r²SCAN molecular dynamics run on (110)-oriented molybdenum with 4.8 × 10¹⁴ sulfur atoms/cm² added to its bare surface, recoil ejection of Mo from the surface, out-of-plane outward kick to Mo, surface bonds 10 Mo-Mo and 1 Mo-S, 1.83 Å below the highest atom, 0.84 nm² cell, T 0 K (remark: not checked against measurements) finished: estimated outward kinetic energy Ek retained by the molybdenum atom after ejection by a recoil of 7.765 eV = 0.12 eV, estimated outward kinetic energy Ek retained by the molybdenum atom after ejection by a recoil of 8.237 eV = 0.63 eV, estimated outward kinetic energy Ek retained by the molybdenum atom after ejection by a recoil of 10.26 eV = 2.54 eV
HSE06 ΔSCF on r²SCAN+rVV10 geometries run on bare, unpassivated (100) MgO, surface Mg atom (bonded to 4 O, and to O of the adsorbate; level with the adsorbate-free surface's top heavy atom; one of 3 alike) beside intact adsorbed Mo(CO)6, adsorbed at an areal density of 0.71/nm² (remark: its lab check passed, but had no case like this; its calibration, in a metal, may not carry over; a bond of the surface opens) finished: Mg 2p3/2 BE (vs. E_vac of the adsorbate-free surface, one-point calibration to experiment) = 54.14 eV
HSE06 on r²SCAN geometries run on amorphous Ga-Zn mixed oxide with a molar Ga-to-Zn ratio of 2:1, O atom (bonded to 3 Ga; 3.08 Å from the defect) at an O vacancy (charge +2; the missing O was bonded to 2 Ga and 1 Zn; nearest metals Zn at 1.8 Å, Ga at 2.1 Å, Ga at 2.6 Å, Zn at 3.0 Å and Ga at 3.3 Å) (remark: such values missed their lab check; a learned potential made the glass) finished: C_Q(¹⁷O) = 6.44 MHz
HSE06 on r²SCAN geometries run on a-In–Ga–Zn–O with cation ratio In:Ga:Zn = 1:3:2, O atom (bonded to 2 Ga and 2 Zn; 2.61 Å from the defect) at an O vacancy holding two H (charge +2; as one H on metal and a hydroxyl; the missing O was bonded to 2 Ga and 2 Zn; nearest metals Zn at 1.5 Å, Ga at 1.9 Å, Zn at 2.2 Å, Ga at 2.3 Å and Ga at 3.3 Å) (remark: such values missed their lab check; a learned potential made the glass) finished: C_Q(¹⁷O) = 1.88 MHz
PBEsol on HSE06 geometries run on ordered Hf0.5Zr0.5O2 (Pc), Y incorporated on the Zr sublattice next to an O vacancy defect, polar orthorhombic phase, Hf and Zr in alternate (001) planes, charge 0, spin 1/2, on the O site with 1 Hf and 2 Zr at a mean 2.11 Å, about C1 symmetry, nucleus: Y with 7 O at 2.20 to 3.00 Å, part of the defect, 3.82 Å from the atom with the most spin (remark: the isotropic part lacks core polarization) finished: isotropic hyperfine constant a of yttrium-89 = -70.2 MHz, anisotropic ⁸⁹Y hyperfine parameter b (A∥ = a + 2b) = -5.84 MHz
r²SCAN+rVV10 run on clean C54-TiSi2(001) slab, surface Ti atom (bonded to H and 8 Si, and to Si of the adsorbate; level with the adsorbate-free surface's top heavy atom; one of 2 alike) beside intact adsorbed SiH3, adsorbed at an areal density of 0.64/nm² (remark: the thin slab distorts; the surface is metastable, as it has a lower form) finished: d(Ti–H) = 1.85 Å, minimum Ti–Si bond length = 2.55 Å, maximum bond distance r_max(Ti–Si) = 2.97 Å, surface–adsorbate Ti–Si bond length = 2.89 Å
r²SCAN+rVV10 run on hydroxylated hexagonal La2O3(0001), with 10.0 OH per nm², band of the bend of OH bonded to three La (one mode per cell) at the reacting site after the step O-H* + SiMe3(NMe2) → O-SiMe3* + HNMe2, 1.2 nm² cell (remark: such values missed their lab check in r2SCAN+rVV10; one of several forms of this termination; the product may have lower forms) finished: harmonic normal-mode frequency = 500 cm⁻¹
r2SCAN meta-GGA run on amorphous In-Ga mixed oxide with a molar In-to-Ga ratio of 1:5, Ga atom (bonded to 5 O; to 4 O without the defect; 3.73 Å from the defect) at interstitial H (charge +1; as a hydroxyl; nearest metals Ga at 2.3 Å, Ga at 2.6 Å, Ga at 2.8 Å, Ga at 2.8 Å and Ga at 2.8 Å) (remark: such values missed their lab check; a learned potential made the glass; the sign means little, as η is near 1) finished: ⁷¹Ga quadrupole coupling constant (C_Q) = -15.6 MHz, η (EFG) = 0.92